m-zirconia, La–F complex (LaZr–FO), charge +1, spin 1/2, on the O site with 3 Zr at a mean 2.09 Å, about C1 symmetry, nucleus: Zr with 7 O at 2.03 to 2.47 Å, 2.06 Å from the atom with the most spin
functional: r2SCAN on HSE06 geometries
remark: a lower, rearranged state exists; the isotropic part is numerically unsure by about 3 MHz; the isotropic part lacks core polarization; in a test radical the isotropic part was over 25% off the all-electron value
⁹¹Zr Fermi contact term A_iso: 11.5 MHz